Calculated properties

[DFT-r2SCAN] Si2CN4 [Aea2], Ba on Si's site (remark: this charge state isn't settled): Bader charge on Ba for defect charge state q = +2 = 1.63 e, Bader charge on Ba for defect charge state q = +1 = 1.61 e